Computed values

Task: estimate the r2SCAN result for trigonal F9 K3 Mg2 Zn1 (space group P-3m1, trigonal).
Answer: EFG tensor eigenvalue V<sub>zz</sub> for Mg 0.023 ×10²¹ V/m², electric field gradient asymmetry η at the magnesium nucleus 0.00, absolute value of the nuclear quadrupole coupling constant of magnesium 0.112 MHz, highest Mg NQR frequency 0.033 MHz, EFG tensor eigenvalue V<sub>zz</sub> for Zn -0.132 ×10²¹ V/m² and electric field gradient asymmetry η at the zinc nucleus 0.00

Task: estimate the r²SCAN+rVV10 result for Sr6Bi2NS (space group Fm-3m).
Answer: EFG tensor eigenvalue V<sub>zz</sub> for Sr -15.1 ×10²¹ V/m², electric field gradient asymmetry η at the strontium nucleus 0.00, absolute value of the nuclear quadrupole coupling constant of strontium 111 MHz, highest Sr NQR frequency 18.6 MHz, EFG tensor eigenvalue V<sub>zz</sub> for N 0.00 ×10²¹ V/m² and EFG tensor eigenvalue V<sub>zz</sub> for S 0.00 ×10²¹ V/m²